## Ta, (111) surface slab, thickness ≈ 10 Å, Ti substituted for the outermost Ta
PBE results
mean distance to the nearest neighbour: 2.721 Å
height between the outermost atoms: 9.136 Å
distance from a replaced site to the nearest atom of the rest of the film: 2.652 Å